Calculated properties

compound & symmetry & functional & result \\
\hline
AlAu$_5$Mn & P4/mmm & r2SCAN meta-GGA & d$_{NN}$(Au–Al) 2.59 Å; nearest-neighbour Au–Au distance 2.88 Å; d$_{NN}$(Mn–Au) 2.88 Å \\
caesium chlorochromate (CsCrO3Cl) & Pnma, No. 62 & r2SCAN meta-GGA & d$_{NN}$(Cr–O) 1.60 Å; d$_{NN}$(Cr–Cl) 2.18 Å; d$_{NN}$(Cs–O) 3.22 Å \\
K3La2InS6 & C2/m & r²SCAN+rVV10 & d$_{NN}$(In–S) 2.71 Å; d$_{NN}$(La–S) 2.89 Å; d$_{NN}$(K–S) 3.15 Å \\
AlRhSr$_2$ & R3m & r²SCAN+rVV10 & d$_{NN}$(Rh–Al) 2.46 Å; d$_{NN}$(Sr–Al) 3.29 Å; d$_{NN}$(Sr–Rh) 3.29 Å \\
MgBa$_2$AsP & Cmc2$_1$ & r²SCAN+rVV10 & d$_{NN}$(Mg–As) 2.69 Å; d$_{NN}$(Mg–P) 2.75 Å; d$_{NN}$(Ba–As) 3.17 Å \\
Fr$_3$P & P6$_3$/mmc & r²SCAN+rVV10 & d$_{NN}$(Fr–P) 3.63 Å \\
GaIn$_3$Mg$_4$Ba$_2$ & P-4m2 & r2SCAN meta-GGA & d$_{NN}$(Mg–Ga) 2.88 Å; d$_{NN}$(Mg–In) 2.88 Å; d$_{NN}$(Ba–Mg) 3.74 Å \\
CuLa2S5Sc & #62 & r2SCAN meta-GGA & d$_{NN}$(Cu–S) 2.26 Å; d$_{NN}$(Sc–S) 2.55 Å; d$_{NN}$(La–S) 2.91 Å \\
PuLaBaO$_6$ & P-31c & r2SCAN meta-GGA & d$_{NN}$(Pu–O) 2.00 Å; d$_{NN}$(La–O) 2.42 Å; d$_{NN}$(Ba–O) 2.73 Å \\
EuOHAt & Pnma & r2SCAN meta-GGA & d$_{NN}$(O–H) 0.97 Å; d$_{NN}$(Eu–O) 2.44 Å; d$_{NN}$(H–At) 3.11 Å \\
Fe$_2$SrAsP & I4mm & r2SCAN meta-GGA & d$_{NN}$(Fe–P) 2.31 Å; d$_{NN}$(Fe–As) 2.42 Å; d$_{NN}$(Sr–P) 3.27 Å \\
MnCr$_2$Ti$_3$P$_6$O$_{24}$ & P1 & r²SCAN+U & d$_{NN}$(P–O) 1.48 Å; d$_{NN}$(Ti–O) 1.86 Å; d$_{NN}$(Mn–O) 2.03 Å; d$_{NN}$(Cr–O) 2.07 Å \\
Zr4Pt & I4/mmm & r2SCAN meta-GGA & d$_{NN}$(Zr–Pt) 2.88 Å; nearest-neighbour Zr–Zr distance 3.13 Å \\
AlPt$_6$Ge & I-42m & r2SCAN meta-GGA & d$_{NN}$(Pt–Ge) 2.48 Å; d$_{NN}$(Pt–Al) 2.54 Å \\
RhZr$_2$Sc & P4mm & r2SCAN meta-GGA & d$_{NN}$(Sc–Rh) 2.80 Å; d$_{NN}$(Zr–Rh) 2.83 Å; nearest-neighbour Zr–Zr distance 3.13 Å \\
TaMoPd4 & Pmmm & r2SCAN meta-GGA & nearest-neighbour Pd–Pd distance 2.72 Å; d$_{NN}$(Mo–Pd) 2.76 Å; d$_{NN}$(Ta–Pd) 2.78 Å \\
Rh$_2$MgGe & P4/mmm & r2SCAN meta-GGA & d$_{NN}$(Mg–Rh) 2.63 Å; d$_{NN}$(Rh–Ge) 2.63 Å \\
Hg$_2$Se$_2$Br & P-1 & r²SCAN+rVV10 & nearest-neighbour Se–Se distance 2.48 Å; d$_{NN}$(Hg–Se) 2.50 Å; d$_{NN}$(Hg–Br) 2.86 Å \\
CeMgGeH & P4/nmm & r2SCAN meta-GGA & d$_{NN}$(Ce–H) 2.40 Å; d$_{NN}$(Mg–Ge) 2.75 Å \\
CaAu8Al2 & C2/m & r2SCAN meta-GGA & d$_{NN}$(Au–Al) 2.64 Å; d$_{NN}$(Ca–Au) 3.09 Å \\
Fr2ReBr6 & Fm-3m & r²SCAN+rVV10 & d$_{NN}$(Re–Br) 2.53 Å; d$_{NN}$(Fr–Br) 3.81 Å \\
Bi$_2$CaSr$_3$ & Ibam & r²SCAN+rVV10 & d$_{NN}$(Ca–Bi) 3.44 Å; d$_{NN}$(Sr–Bi) 3.45 Å \\
C$_5$H$_6$ClN$_3$O$_2$ & P-1 & r²SCAN+rVV10 & d$_{NN}$(C–H) 1.09 Å; d$_{NN}$(O–N) 1.24 Å; d$_{NN}$(C–N) 1.31 Å; d$_{NN}$(C–Cl) 1.68 Å \\
Rb6BrCl2F3 & C2/m & r²SCAN+rVV10 & d$_{NN}$(Rb–F) 2.83 Å; d$_{NN}$(Rb–Cl) 3.22 Å; d$_{NN}$(Rb–Br) 3.28 Å \\
AgCu$_5$La & Pnma & r2SCAN meta-GGA & nearest-neighbour Cu–Cu distance 2.46 Å; d$_{NN}$(Cu–Ag) 2.69 Å; d$_{NN}$(La–Cu) 2.96 Å \\
ThRbTe$_2$Br & P2$_1$/m & r²SCAN+rVV10 & d$_{NN}$(Th–Br) 2.83 Å; d$_{NN}$(Th–Te) 3.07 Å; d$_{NN}$(Rb–Br) 3.38 Å \\
Zr$_3$CTe$_3$ & P2$_1$/m & r2SCAN meta-GGA & d$_{NN}$(Zr–C) 2.29 Å; d$_{NN}$(Zr–Te) 2.83 Å \\
KMnPO$_4$·H$_2$O & Pmn2$_1$ & r²SCAN+U & d$_{NN}$(H–O) 0.98 Å; d$_{NN}$(P–O) 1.52 Å; d$_{NN}$(Mn–O) 2.10 Å; d$_{NN}$(K–O) 2.67 Å \\
RbBr$_2$F & P4/mmm & r²SCAN+rVV10 & nearest-neighbour Br–Br distance 2.36 Å; d$_{NN}$(Br–F) 2.47 Å; d$_{NN}$(Rb–F) 2.81 Å \\
CdTl$_3$Cs$_3$Br$_8$ & R-3m & r²SCAN+rVV10 & d$_{NN}$(Cd–Br) 2.82 Å; d$_{NN}$(Tl–Br) 3.31 Å; d$_{NN}$(Cs–Br) 3.52 Å \\
KPrGeS4 & P21 & r²SCAN+rVV10 & d$_{NN}$(Ge–S) 2.18 Å; d$_{NN}$(Pr–S) 2.89 Å; d$_{NN}$(K–S) 3.20 Å \\
Cs13Rb & R-3 & r2SCAN meta-GGA & d$_{NN}$(Cs–Rb) 5.45 Å; nearest-neighbour Cs–Cs distance 5.46 Å \\